WMoSe4 in P-1, Sb substituting for Mo, 1 in 4
functional: HSE06 hybrid DFT
remark: doubtful
net spin moment of the cell: 1 μB

Ru in Fm-3m, (111) surface, 8.8 Å film
functional: DFT-LDA
work function: 5.3 eV
experiment: Ru (hcp, P63/mmc): work function 4.7 eV

VHf$_{2}$Se$_{6}$ in C2/m, free-standing 2D crystal, layer count 2
functional: PBE+D3(BJ)
cleavage energy: 0.5 J/m²

NiCoSi$_{2}$ in P2$_{1}$, (001) surface, 13.3 Å thick film
functional: r2SCAN meta-GGA
work function: 4.8 eV

alpha-GdC$_{2}$, (110) surface, 7.8 Å thick film
functional: DFT (PBEsol)
remark: not the ground state
mean distance to the nearest neighbour: 1.689 Å
distance between the film's outermost nuclei: 5.331 Å
shortest distance between two atoms: 1.289 Å

ordered Sc$_{0.8}$In$_{0.2}$N in R$\bar{3}$m
functional: PET-MAD-S 1.6 (machine-learned potential)
elastic constant C44: 126.5 GPa

NbTaNa$_{2}$O$_{6}$ in C2
functional: DFT (PBE)
hole mass (harmonic mean over directions): 2.442 m_e

AlScO$_{3}$ in C2/m, (100) surface, 12.3 Å thick film
functional: DFT (PBEsol)
surface energy: 0.6 J/m²

CuMn in R$\bar{3}$m, (10$\bar{1}$0) surface, 4.2 Å thick film
functional: DFT (PBEsol)
remark: doubtful
mean distance to the nearest neighbour: 2.313 Å
distance between the film's outermost nuclei: 3.497 Å
shortest distance between two atoms: 2.191 Å

FeB-type TiSi, (100) surface, 16.3 Å thick film
functional: r2SCAN meta-GGA
remark: doubtful: it includes the strain energy of another functional's geometry
surface energy: 2.5 J/m²

B2 CoFe in Pm-3m
functional: DFT (PBE)
net moment: 2.3 μB per atom
experiment: saturation moment per atom 2.4 μB (nearly complete atomic order)

Hf$_{2}$MgN$_{3}$I in P4/mmm
functional: DFT-LDA
density of states within about 0.2 eV of the Fermi level: 0.224 states/eV per atom

BiSbTe3 in P2/m, sheet, 1 layer
functional: HSE06@PBE
ionization potential: 5.3 eV

A15 Nb$_{3}$Ge
functional: DFT-LDA
remark: doubtful: the average over energy may be far from the value at the Fermi level itself, and can even change the other way
density of states within about 0.4 eV of the Fermi level: 1.037 states/eV per atom

ZnTe in F-43m
functional: HSE06@PBE
calculated smallest direct gap: 1.946 eV
experiment: band gap 2.26 eV (298 K)

NiCoAs$_{2}$ in Pnnm, (001) surface, 7.2 Å thick film
functional: DFT (PBEsol)
remark: doubtful: it includes the strain energy of another functional's geometry
surface energy: 1.3 J/m²